Simulation summary

[r2SCAN] Ca₄IrO₆ [#167], vanadium on the Ir site, 1 of 4 replaced: M_tot per cell = 2 μ_B, maximum site-projected spin moment = 0.447 μ_B
[r²SCAN+rVV10] Sc₂Pt₁₀SiGe [#139]: ΔH_f = -0.94 eV/atom